Simulation summary

At the r2SCAN+rVV10 level, a (010) slab of PdNi2B (Cmcm) (8.3 Å thick film) shows a D(E) averaged from about 0.2 eV below to about 0.2 eV above E_F of 0.651 states/eV per atom.
At the PBEsol level, a (100) slab of PdZrSb2 (P4/nmm) (6.3 Å thick film) (remark: doubtful) shows a D(E) averaged from about 0.2 eV below to about 0.2 eV above E_F of 0.547 states/eV per atom.
According to HSE06, Ba3LaAg4 (P4/mmm) has a D(E) averaged from about 0.2 eV below to about 0.2 eV above E_F of 0.843 states/eV per atom.
According to r2SCAN, a thin film exposing the (10-10) face of Sc6Zr2Ag (thickness t ≈ 15 Å (ordered-cell indices)) has a D(E) averaged from about 0.2 eV below to about 0.2 eV above E_F of 1.367 states/eV per atom.
At the r2SCAN level, a (001) slab of LaPdSn2 (Cmcm) (6.9 Å thick film) shows a D(E) averaged from about 0.2 eV below to about 0.2 eV above E_F of 0.834 states/eV per atom.
At the HISS level, a (110) slab of MnIr4 (I4/m) (8.5 Å thick film) (remark: not the ground state) shows a D(E) averaged from about 0.2 eV below to about 0.2 eV above E_F of 0.376 states/eV per atom, a degree of spin polarisation around E_F of -0.29 % and a largest atomic spin magnetic moment of 4.220 μB.
According to PBEsol, a (11-20) slab of TiIr2RhAl4 (R-3m) (8.5 Å thick film) (remark: not the ground state) has a D(E) averaged from about 0.2 eV below to about 0.2 eV above E_F of 0.591 states/eV per atom.
At the GAM level, a (10-10) slab of Ti2Si (P-62m) (17.7 Å thick film) shows a D(E) averaged from about 0.2 eV below to about 0.2 eV above E_F of 0.853 states/eV per atom.
At the r2SCAN level, SnTe3 (P4/mmm) shows a D(E) averaged from about 0.2 eV below to about 0.2 eV above E_F of 0.466 states/eV per atom.
According to LDA, a (100) slab of MnPt7Si2 (I4/mmm) (7.9 Å thick film) (remark: not the ground state) has a D(E) averaged from about 0.2 eV below to about 0.2 eV above E_F of 0.608 states/eV per atom, a degree of spin polarisation around E_F of -0.79 % and a largest atomic spin magnetic moment of 4.194 μB.
According to r2SCAN+rVV10, Sc2CoAs (Amm2) has a D(E) averaged from about 0.2 eV below to about 0.2 eV above E_F of 0.684 states/eV per atom and a ⟨v_F⟩ of 2.043 10⁵ m/s.
At the r2SCAN level, RuFeIr3 (C2/m) shows a D(E) averaged from about 0.2 eV below to about 0.2 eV above E_F of 0.907 states/eV per atom, a degree of spin polarisation around E_F of -3.90 % and a largest atomic spin magnetic moment of 2.891 μB.